Fe5Pt(011) surface (space group Cmmm)
functional: r2SCAN
surface energy: 2.51 J m-2